Within LDA, Cd2Hg3S2Se3 (Cm) (-2.4% biaxial strain in the (100) plane) is found to have a theoretical band gap of 0.00 eV.

the Ta-Ag-Au compound Ta<sub>16</sub>AgAu (C2/m) was studied in r2SCAN, where its theoretical band gap equals 0.00 eV.